{"compound": "K₂H₂S", "space_group": "No. 139", "method": "PET-OMAD-S (machine-learned potential)", "isotropic shear modulus μ (Hill approximation) [GPa]": 12.22, "Young's modulus (Voigt–Reuss–Hill average) [GPa]": 31.10, "elastic stiffness constant C11 [GPa]": 46.00, "elastic stiffness constant C12 [GPa]": 18.05, "elastic stiffness constant C13 [GPa]": 9.93, "elastic stiffness constant C33 [GPa]": 38.96}